DFT results

GGA-PBEsol run on Ti3Nb13 [Amm2], Hf substituting for Ti (next to 12 Nb and 2 Ti), 1 in 6 finished: energy of substitution = 0.14 eV
r²SCAN0 run on RuSn [Pm3̄m], neutral tin-site vacancy, 32-atom host supercell finished: computed HOMO-LUMO gap = 0.000 eV
SevenNet-0 (machine-learned potential) run on PtNi₃Si₄ (0 0 1) [P2₁/m], film 11.3 angstroms in thickness finished: surface energy σ = 1.11 J m-2
PBEsol+SOC run on Li6CoO4 [P42/nmc] (remark: doubtful) finished: computed widest gap in the density of states around E_F = 0.636 eV
GAM run on Ti₆GaSi [P6̄m2], silicon-site aluminum, substituted fraction x = 1/6 finished: energy of substitution = 1.24 eV
rev-vdW-DF2 run on WMoS3Se [P2/m], sheet, 2 layers finished: CBM depth below vacuum = 4.51 eV
rev-vdW-DF2 run on Sb₅Se₈ [F4̄3m], selenium-site tellurium (3-fold site), substituted fraction x = 1/32 (remark: doubtful: the cells may differ in a second way, such as a distortion that only some of them made, so their differences needn't come from the stated change) finished: mean density of states in a window of roughly ±0.4 eV centred on E_F = 0.239 states/eV per atom
PBEsol+D3 run on Zn₂SnGeS₆ [R3] finished: hole effective mass (harmonic mean over directions) = 0.500 m_e
GGA-PBEsol run on Ba2Sr2Se3Te [Pmmm] finished: computed VBM–CBM gap = 1.63 eV
SCAN run on Bi₃AsS₃ [P2₁/m], neutral arsenic-site vacancy, 28-atom host supercell finished: computed HOMO-LUMO gap = 0.000 eV
vdW-DF-cx run on Cs2HfBr4ClI [I4mm] finished: enthalpy of formation = -2.08 eV per atom
optB86b-vdW run on cubic Laves phase NbCo₂, niobium-site molybdenum, substituted fraction x = 1/8 finished: mean density of states in a window of roughly ±0.4 eV centred on E_F = 1.570 states/eV per atom
LDA run on La3CoGa3Ge2 [P31m], neutral Ga interstitial, 27-atom cell finished: mean density of states in a window of roughly ±0.4 eV centred on E_F = 0.523 states/eV per atom, net magnetic moment of the simulation cell (spin only) = 0.000 μB, maximum atom-resolved spin moment = 0.000 μB
GGA-PBEsol run on Ba₂SrFe₃O₉ [P3̄m1] finished: cell volume per atom = 11.4 Å3/atom
HSE run on Al2B2P3Sb [R3m], (11-20) surface, 3.7 Å film finished: CBM depth below vacuum = 4.08 eV
HSE run on LaRhPdSi₂ [I4̄m2] finished: computed VBM–CBM gap = 0.00 eV